First-principles data

Task: estimate the optB88-vdW//rev-vdW-DF2 result for NH$_{2}$(ads) on O-precovered Ru(0001) with an O areal density of 7.9 × 10^14 cm⁻² (1.02 nm² cell) (remark: the same calculation in rev-vdW-DF2 missed its lab check on clean surfaces).
Answer: E$_{form}$ using NH$_{3}$ gas and H$_{2}$ gas as references -0.43 eV and change in adsorbate binding energy from the clean surface (positive = weakened, negative = strengthened) 0.30 eV